Simulation summary

According to r2SCAN, a nearest-neighbor F_i–S_O pair in m-HfO2 (charge +1, on the O site with 3 Hf at 2.04 to 2.14 Å, atom: F with 3 Hf at 2.16 to 2.44 Å, 5 O at 2.36 to 2.75 Å and 1 S at 2.58 Å, part of the defect) has a ground-state partial charge on fluorine from Bader analysis of -0.81 e.
At the r2SCAN on r2SCAN+rVV10 geometries level, an F atom (in F4Mo; bonded to Mo; one of 3 alike) of reacted MoF6 (split into F4Mo (on Al and O) and 2 × F (on Al)) on clean (0001) face of Al2O3 in the alpha phase (at a coverage of 0.73/nm²) (remark: other products may be lower) shows a Bader effective charge of fluorine in the ground state of -0.51 e and a difference between the highest and lowest initial-state F 1s shifts of like atoms of 0.25 eV.
At the r2SCAN on r2SCAN+rVV10 geometries level, an F atom (in FN; bonded to N; accepting an H bond from O) of reacted NF3 (split into FNO (with O from the slab, with no bond to the surface) and 2 × F (on Si)) on a-SiO2 functionalized with OH at 4.1 groups/nm² (at a coverage of 0.69/nm²) (remark: one small patch, and a learned potential made the glass; the surface is metastable, as it has a lower form; other products may be lower; less sure, as electrons probably drifted into a level that the hole pulls down) shows a Bader atomic charge q(F) in the core-hole final state, hole charge counted of 0.09 e and an adsorbate Bader electron gain in the core-hole state (overstates charge transfer) of 0.29.